Simulation summary

According to r²SCAN, CPb2Si5 (space group No. 35) has a heat of formation of 0.52 eV per atom.
According to HSE, Ru2WZn (space group No. 225) (at 10 GPa) has a near-Fermi-level density of states (DOS, window half-width ≈ 0.2 eV) of 0.068 states/eV per atom.